Computed values

Q: What does r2SCAN meta-GGA give for manganese iridium phosphide (MnIrP) (space group Pnma, no. 62)?
A: The elastic modulus c11 is 235 GPa, the elastic modulus c12 is 105 GPa, the elastic modulus c13 is 139 GPa, the elastic modulus c22 is 210 GPa, the elastic modulus c23 is 143 GPa and the elastic modulus c33 is 337 GPa.